Simulation summary

hybrid DFT (HSE06) gives interstitial O near the interface of SiO2 on 4H-SiC(1-100) (0.1 Å into the amorphous SiO2 from interface 2, bonded to 1 C + 2 Si at charge +2, bonded to 2 Si at charge -2) (remark: one site in one model; this method missed its lab check) a (+1/0) charge transition level above the VBM of amorphous SiO2 of 3.49 eV and a (+1/0) charge transition level below the CBM of amorphous SiO2 of 3.99 eV. hybrid DFT (HSE06) predicts that a gallium vacancy near the interface of SiO2 with the two polar faces of Al0.25Ga0.75N (0.8 Å into the Al0.25Ga0.75N from interface 1, the metal face, (0001), of Al0.25Ga0.75N against SiO2, at a site bonded to 3 N + 1 O) (remark: one site in one model; includes a wider rearrangement of the stack; this method missed its lab check) has a (+1/-2) charge transition level above the VBM of amorphous SiO2 of 3.17 eV and a (+1/-2) charge transition level below the CBM of amorphous SiO2 of 4.30 eV.